formula, symmetry, functional, result
tetragonal Ba2Ag2SeSF2, P4mm, DFT-r2SCAN, in-plane electron effective mass m*ab 0.36 mₑ; conduction-band effective mass along c 0.49 mₑ
rhombohedral Mg2Am3Sb3O14, R-3m, DFT-r2SCAN, in-plane electron effective mass m*ab 7.1 mₑ; conduction-band effective mass along c 4.6 mₑ
triclinic Ba(AsF6)2, P-1, r2SCAN+rVV10, electron effective mass at 27° from [111] 0.85 mₑ; conduction-band effective mass at 24° to the b direction 0.89 mₑ; electron effective mass at 9° from [11−1] 1.0 mₑ
CsMnSbCl6, P312, r2SCAN+U+rVV10, in-plane electron effective mass m*ab 1.7 mₑ; conduction-band effective mass along c 2.5 mₑ